Simulation summary

Q: What does PBEsol give for HgPtF₆ (R3̄, no. 148) (under uniaxial strain of -1.6% in the [0001] direction)?
A: The calculated energy gap is 1.8 eV.

Q: What does r²SCAN give for Ge₃Sn₈C (P3m1, no. 156) (+1.5% (0001) biaxial strain)?
A: The mean atomic volume is 29 A^3/atom.